DFT results

crystal; case; theory; remark; ground-state Bader charge of N [e]; Bader charge on N in the core-hole state, including the charge of the hole [e]
bare GaN(10-10); "surface N atom (bonded to 3 Ga, and to Pt of the adsorbate; 0.1 Å above the adsorbate-free surface's top heavy atom) beside reacted Pt(MeCp)Me3 (split into C8H13Pt (on Ga and N) and CH3 (on Ga)), coverage 1.01 per nm²"; r²SCAN on r²SCAN+rVV10 geometries; other products may be lower; -1.48; -1.29